Simulation summary

Heusler GeLiNi2 | DFT (r2SCAN) | incompressibility: 148 GPa
CdMgSe4Zn2 (I-42m) | DFT (r2SCAN) | incompressibility: 57 GPa
La3Cu4As4O2 (I4/mmm) | DFT (r2SCAN) | incompressibility: 88 GPa
GaNi2Pt (P4/mmm) | DFT (r2SCAN) | incompressibility: 212 GPa
rubidium aluminate (RbAlO2) (Fd-3m) | r2SCAN+rVV10 | incompressibility: 103 GPa
Co2GaV (Fm-3m) | DFT (r2SCAN) | incompressibility: 212 GPa
Ba4Hf3O10 (I4/mmm) | r2SCAN+rVV10 | incompressibility: 148 GPa
Rb3CuO2 (P21/c) | r2SCAN+U | incompressibility: 29 GPa
β-aluminum titanate (Cmcm) | r2SCAN+U | incompressibility: 202 GPa
BiBrSbSe (R-3m) | DFT (r2SCAN) | incompressibility: 16 GPa
AcAlO3 (Pm-3m) | DFT (r2SCAN) | incompressibility: 203 GPa
dysprosium arsenate (DyAsO4) (I41/amd) | DFT (r2SCAN) | incompressibility: 146 GPa